Computed values

According to TASK on r2SCAN+rVV10 geometries, a ferroelectric o-phase (Pca21) Hf0.5Zr0.5O2 (001) layer between two grounded W (110) contacts (8-cation-plane ordered-alloy film, bcc W electrodes strained to the film's in-plane lattice, abrupt monodomain model, P referenced to cubic fluorite, top electrode's interfacial plane replaced by Mo) (remark: not checked against measurements) has a change in mean electron barrier of both interfaces on polarization reversal (P_up − P_down) of -0.30 eV. According to r2SCAN+rVV10, a ferroelectric o-phase (Pca21) HfO2 (001) layer between two grounded Mo (110) contacts (8 cation planes thick, bcc Mo strained to fit the film, abrupt single-domain model, polarization counted from cubic fluorite, with 1/2 O removed for each outermost cation at its top interface) (remark: not checked against measurements) has a change in mean electron barrier of both interfaces on polarization reversal (P_up − P_down) of -0.73 eV, a [E(P↑) − E(P↓)]/A of 0.29 J m⁻² and a V_top for equally stable P↑ and P↓ states (first order) of -0.27 V. At the r2SCAN+rVV10 level, a ferroelectric o-phase (Pca21) HfO2 (001) layer between two grounded W (110) contacts (8 cation planes thick, bcc W strained to fit the film, abrupt single-domain model, polarization counted from cubic fluorite, with 1/2 N added for each outermost cation at its top interface) (remark: not checked against measurements) shows a change in mean electron barrier of both interfaces on polarization reversal (P_up − P_down) of -0.28 eV, a [E(P↑) − E(P↓)]/A of 0.04 J m⁻² and a V_top for equally stable P↑ and P↓ states (first order) of -0.03 V. According to TASK on r2SCAN+rVV10 geometries, a shorted capacitor of polar (Pca21) Hf0.5Zr0.5O2 (001) between Si-ended CoSi2(001) electrodes (8 cation planes thick, ordered alloy, fluorite-type CoSi2 strained to fit the film, abrupt single-domain model, polarization counted from cubic fluorite, with 1/2 H added for each outermost cation at its top interface) (remark: not checked against measurements; the electrode is strained by up to 5.1%) has a change in mean electron barrier of both interfaces on polarization reversal (P_up − P_down) of -0.31 eV. According to r2SCAN+rVV10, a ferroelectric Pca2_1 Hf0.5Zr0.5O2(001) film sandwiched between Ti-terminated TiN(111) electrodes under short-circuit conditions (8 cation planes thick, ordered alloy, rock-salt TiN strained to fit the film, abrupt single-domain model, polarization counted from cubic fluorite, with Ti in place of all the outermost cations at its top interface) (remark: not checked against measurements; sensitive to spin; electrons in the film probably pin an interface's barrier) has a change in mean electron barrier of both interfaces on polarization reversal (P_up − P_down) of -0.08 eV.